DFT results

formula & symmetry & case & theory & result \\
\hline
Cu₂ZnSnTeSe₃ & Cm & - & the study of doping limits (r2SCAN, against HSE06's band edges) & E_C − E_F at the n-type doping limit 0.19 eV; E_F − E_V at the p-type doping limit -0.09 eV; larger of the doping-limit offsets E_C − E_lim(n) and E_lim(p) − E_V 0.19 eV \\
Cu5Au3 & Cmmm & - & r2SCAN & magnetic moment 0.00 μB/atom \\
HfZnAl & Imma & (013) surface & r2SCAN & electron work function 4.08 eV \\
ZnBe4Te5 & I-4 & - & r2SCAN+rVV10 & mass per unit volume 5.24 g/cc; formation energy with respect to competing phases 6 meV per atom; cohesive energy E_c 3.44 eV per atom \\